1. half-Heusler ZrCoBi, (110) in-plane biaxial strain of +3%: r2SCAN meta-GGA directional harmonic mean hole mass ⟨1/m_h*⟩⁻¹ 0.358 m0, ΔE vs. the undeformed cell 23.48 meV/atom, average in-plane stress (tensile positive) 6.087 GPa
2. ScCu2InO4 (space group C2/m), (010) in-plane biaxial strain of -4.5%: LDA+U (remark: doubtful) directional harmonic mean hole mass ⟨1/m_h*⟩⁻¹ 1.750 m0
3. GaAlN2 (space group Cm): PW91 directional harmonic mean hole mass ⟨1/m_h*⟩⁻¹ 0.582 m0
4. Cs2Se (space group P63/mmc): DFT-LDA (remark: doubtful) directional harmonic mean hole mass ⟨1/m_h*⟩⁻¹ 0.746 m0